PBEsol predicts that Ge2ZrSiO6 [Pmm2, no. 25] has a hole mass (harmonic mean over directions) of 0.579 m_e.
GLLB-SC gives TiHf3S8 [P2/m, no. 10] (in the unit cell of Hf3ZrS8) a hole mass (harmonic mean over directions) of 0.779 m_e.
PBEsol predicts that a 2D slab of Mo3WS8 (uniaxially strained by +4.5% along a shortest lattice vector) has a hole mass (harmonic mean over directions) of 2.441 m_e, an energy relative to the unstrained cell of 21.02 meV/atom and a uniaxial stress, positive in tension of 5.074 N/m.
GLLB-SC predicts that Ba2ZrPbO6 [P4/mmm] (+3% uniaxial strain along [001], other dimensions held) (remark: doubtful) has a hole mass (harmonic mean over directions) of 0.635 m_e.